First-principles data

Task: estimate the PBEsol+D3(BJ) result for a 2D form of CuBr2 [C2/m] (3-layer slab).
Answer: vacuum work function 5.8 eV

Task: estimate the HSE03 result for Sn2S3Se [Pmc21].
Answer: calculated E_g 1.2 eV

Task: estimate the r2SCAN result for neutral V_Pd (12-fold site) in CdPd5Se [P4/mmm] (28-atom supercell, referenced to the pure elements) (remark: doubtful: it includes the strain energy of another functional's geometry).
Answer: defect formation enthalpy ΔH_f 1.5 eV

Task: estimate the r2SCAN result for neutral Sn_i in Sn2NbS4Se2 [P3m1] (cell size N_atoms = 36).
Answer: density of states within about 0.4 eV of the Fermi energy 0.355 states/eV per atom

Task: estimate the PBE result for N_O (3-fold site) in β-K2SO4-type Ba2SiO4 (1 in every 16 substituted).
Answer: total magnetization of the cell 1 μB and largest local magnetic moment (spin contribution) 0.894 μB

Task: estimate the PBE result for a neutral Sn vacancy (site 1 of 3) in GeSiCSn [P3m1] (36-atom cell, from the pure elements) (remark: doubtful: it includes the strain energy of another functional's geometry).
Answer: defect formation enthalpy ΔH_f 3.4 eV

Task: estimate the PBE+D3 result for Al3AsSb2(010) [Imm2] (6.4 Å slab).
Answer: valence band maximum below the vacuum level 5.1 eV

Q: What does LDA give for Cl_Te (next to 3 Sb) in a sheet of GeSb2SeTe3 (1 in every 12 substituted) (remark: doubtful)?
A: The vacuum work function is 4.8 eV.